DFT results

wurtzite AlN (space group P63mc), S on N's site next to Ti on Al's site, charge +1, spin 1/2, about Cs symmetry, nucleus: Al with 3 N at 1.85 to 1.86 Å and 1 S at 2.21 Å, 3.79 Å from the atom with the most spin, mean of 2 alike by HSE06 (remark: the isotropic part lacks core polarization) => isotropic ²⁷Al hyperfine coupling a 8.81 MHz, axial ²⁷Al hyperfine coupling b (A∥ = a + 2b) 1.25 MHz
alpha-alumina (space group R-3c, rhombohedral), pair made of Ga substituting for Al and a Cu interstitial, charge +3, spin 1, about C1 symmetry, nucleus: Al with 6 O at 1.80 to 1.99 Å and 1 Cu at 2.28 Å, 2.28 Å from the atom with the most spin by PBEsol on HSE06 geometries (remark: the isotropic part lacks core polarization) => isotropic ²⁷Al hyperfine coupling a -4.76 MHz, axial ²⁷Al hyperfine coupling b (A∥ = a + 2b) 0.64 MHz